Calculated properties

## HfO₂, film with its surfaces parallel to the (001) planes, about 10 Å thick, with S for the outermost O
HSE06@PBE results
E_vac − E_CBM: 3.54 eV

## InGaSTe in Pmn21
GGA-PBEsol results
direction-averaged hole mass mh (harmonic mean): 0.359 m0
Hill shear modulus: 21.75 GPa
polycrystalline Young's modulus (Hill): 52.79 GPa
Poisson's ratio (Voigt–Reuss–Hill average): 0.214
longitudinal sound velocity vl (polycrystalline): 3.236 km s⁻¹

## ScInGa2O6 in R3, Sn substituting for Ga (site 2 of 2), 12.5% Sn
GGA-PBE results
lattice parameter a: 5.324 angstrom
cell parameter along the c axis: 14.21 angstrom
average of the 6 shortest interatomic distances from the doping site: 2.150 angstrom
volumetric strain based on volume per atom: 2.530 %

## CdI2-type MgBr₂, two-dimensional structure, 2 layers
PBEsol+D3(BJ) results
E_vac − E_CBM: 2.18 eV

## AgAu₂Zr₅Hf(100) surface in Fmm2, no. 42, 9.2 Å film
r²SCAN results
surface energy γ: 1.85 J/m²

## Ge3Si3N8 in Pm, neutral Si vacancy (site 2 of 3), 42-atom cell, from the pure elements
PBE+D3 results
remark: doubtful: it includes the strain energy of another functional's geometry
energy of formation: 11.40 eV

## Cd₉TeSe₈ in Cm, no. 8, close pair
r²SCAN results
energy of the pair relative to the two isolated defects: 0.005 eV

## ZnCr2O2Se2 in Cm, neutral Se vacancy (site 1 of 3), 28-atom cell
GGA-PBEsol results
average outward relaxation of the first-neighbor shell around the defect: 0.199 angstrom
displacement d_max of the most displaced host atom: 0.767 angstrom

## PdPtSi₂ in Pmn2₁, no. 31
GGA-PBE results
lattice parameter a: 3.580 angstrom
unit-cell edge length b: 5.620 angstrom
cell parameter along the c axis: 6.049 angstrom
density: 9.761 g/cm3
average nearest-neighbor distance: 2.443 angstrom
minimum interatomic distance: 2.433 angstrom

## IrCu in R-3m, neutral Ir vacancy, 32-atom cell, Cu-rich
r²SCAN results
energy of formation: 1.81 eV

## WC-type NbN(11-20) surface in P-6m2, no. 187, 4.4 Å film
GGA-PBEsol results
electron work function: 3.90 eV
measured: NbN (phase not stated): work function 3.92 eV

## ordered Ge₀.₂Si₀.₈ in Imma, no. 74, neutral Si-on-Ge antisite defect (SiGe), 30-atom cell, Ge-rich
GGA-PBE results
energy of formation: -0.09 eV